First-principles data

compound  symmetry  functional  mean on site force constant (Tb) [N/m]  mean on site force constant (Fe) [N/m]  mean on site force constant (Ga) [N/m]  mean on site force constant (Ge) [N/m]
terbium iron gallium germanide (Tb$_{4}$FeGa$_{6}$Ge$_{6}$)  Im-3m  DFT-r2SCAN  106  91  76  92